[RPBE ΔSCF on r2SCAN+rVV10 geometries] bare W(110), surface W atom (bonded to 10 W, and to Cl and Si of the adsorbate; 0.1 Å above the adsorbate-free surface's top heavy atom; one of 2 alike) beside the adsorbed product of the step SiCl4 → SiCl3* + Cl*, coverage 0.88 per nm² (remark: its lab check passed, but had no case like this; the product may have lower forms): core-level W 4f7/2 binding energy (from the Fermi level, calibrated to one measured line) = 31.31 eV, core-level W 4f7/2 binding-energy shift (relative to the substrate's own line) = -0.08 eV